Calculated properties

monoclinic ZrO2 (space group P21/c), Sn on Zr's site, charge -1, spin 1/2, about C1 symmetry, nucleus: Zr with 7 O at 2.07 to 2.27 Å, 3.52 Å from the atom with the most spin
functional: PBEsol on HSE06 geometries
remark: this charge is never the stable one; the isotropic part lacks core polarization
⁹¹Zr anisotropic hyperfine coupling constant b (A∥ = a + 2b): 0.57 MHz